First-principles data

| Compound | Space group | Case | Theory | Result |
|---|---|---|---|---|
| Mn$_{4}$Co$_{3}$O$_{14}$ | P4$_{2}$/mnm | - | r2SCAN+U+rVV10 | density 5.53 g/cm³; energy above competing phases 77 meV/atom; states at Fermi level 0.02 per eV per atom |
| ZnPb$_{2}$Si$_{2}$O$_{7}$ | P4$_{2}$/mnm | - | r2SCAN meta-GGA | electronic permittivity 3.78; lowest optical vibration at Γ 23 cm⁻¹; highest vibration at Γ, with the longitudinal shift 1058 cm⁻¹ |
| Ag2Hg4Ni3F30 | P-3 | (0001) surface | r2SCAN+rVV10 | semilocal electron affinity 9.27 eV; semilocal ionisation energy 10.84 eV |
| Al$_{2}$OsFeTa$_{2}$ | Cmcm | - | r2SCAN meta-GGA | density 12.32 g/cm³; energy above competing phases 48 meV/atom; cohesive energy 6.37 eV/atom; states at Fermi level 0.66 per eV per atom |
| HfLi$_{6}$K$_{2}$Te$_{6}$ | R-3 | - | r2SCAN+rVV10 | volume 26.9 Å³ per atom |
| CoTe$_{3}$ | P2$_{1}$/c | (011) surface, non-spin-polarized | r2SCAN+rVV10 | work function 4.66 eV |
| Al$_{4}$SiO$_{8}$ | P2$_{1}$/c | - | r2SCAN meta-GGA | volume 8.3 Å³ per atom |
| Ti$_{2}$Au$_{2}$AgLiO$_{6}$ | C2 | - | r2SCAN meta-GGA | net magnetic moment 0.00 μB per atom |
| BaSi$_{7}$P$_{10}$ | P1 | - | r2SCAN+rVV10 | net magnetic moment 0.00 μB per atom |
| Zn$_{2}$BaB$_{3}$As$_{2}$N$_{3}$ | P321 | - | r2SCAN meta-GGA | volume 17.9 Å³ per atom |
| V$_{5}$PtF$_{24}$ | P-1 | - | r2SCAN+rVV10 | density 4.17 g/cm³; energy above competing phases 41 meV/atom; cohesive energy 4.58 eV/atom |
| MgInSnAs3 | Imm2 | - | HSE06 hybrid DFT | calculated band gap 0.50 eV |
| Be$_{4}$Ca$_{3}$P$_{4}$F$_{2}$ | I4/mmm | carriers: holes | HSE06 with spin-orbit coupling where it matters, at 300 K | density-of-states mass of the holes in HSE06 2.50 mₑ |
| Ca3CdF8 | Pm-3m | (111) surface | r2SCAN meta-GGA | ionization potential 8.35 eV |
| Pt$_{6}$Ir$_{2}$WNb$_{3}$ | Pmm2 | - | GGA-PBEsol | formation energy -0.61 eV per atom |
| Ba$_{3}$V$_{6}$O$_{19}$ | P1 | - | r2SCAN meta-GGA | energy above competing phases 46 meV/atom; cohesive energy 5.84 eV/atom |